DFT results

* KYb(BH₄)₄(010) slab in C2/c, outermost layer 2 H, subsurface 2 H, a half layer of H, 2 B and 2 H, from the bulk band edges: r²SCAN ionization potential 8.4 eV
* BaFe₂(SeO₃)₄(10-2) slab in P2/c, outermost layer a half layer of Fe, subsurface Se, from the bulk band edges: r2SCAN+U ionization potential 6.4 eV
* Ag₂InBS₄(101) slab in I-4, outermost layer S, subsurface B, S and In, from the bulk band edges: HSE06 ionization potential 6.5 eV
* TiSnO₄(010) slab in Cm, outermost layer O, subsurface TiSnO₂, from the bulk band edges: HSE06 ionization potential 8.7 eV
* orthorhombic AgGaS₂(010) slab, outermost layer S, subsurface AgGa, from the bulk band edges: HSE06 ionization potential 6.6 eV
* Sc₇BCl₁₂(10-10) slab in R3, outermost layer Cl, subsurface Cl, Cl, Sc (out of ScCl), Cl, Sc, Cl, ScCl and ScB, from the bulk band edges: HSE06 ionization potential 4.3 eV
* Rb3AsO4 in Pnma, (010) surface, ending in Rb over O, from the bulk band edges: HSE06 ionization potential 5.1 eV
* Cu₂AlBSe₄(101) slab in I-4, outermost layer Se, subsurface B, Se and Al, from the bulk band edges: r²SCAN ionization potential 5.4 eV